First-principles data

Ba6MgPbO2 [Fm-3m]
functional: SevenNet-0 (machine-learned potential)
volume: 35.1 Å³ per atom

Ag2Al [Cm], neutral silver vacancy (site 3 of 4), periodic cell with 36 atoms
functional: r²SCAN
density of states within about 0.4 eV of the Fermi level: 0.273 states/eV per atom